Calculated properties

We ran PBEsol on r²SCAN+rVV10 geometries on a freestanding (011)-oriented antipolar Pbca Hf0.5Zr0.5O2 thin film with a thickness of 8 cation layers (10.0 x 5.2 x 5.1 Å reference cell for hkl, interleaved Hf and Zr planes, top and bottom surfaces each with 3 H2O adsorbed per 73 Å² cell) (remark: the same calculation in r2SCAN+rVV10 missed its lab check) and found that its γ_surf (mean of both faces, relative to the crystal and free H2O at 0 K) is 0.49 J/m² and its mean H2O uptake energy per molecule, relative to the adsorbate-free film (negative if downhill) is -1.848 eV.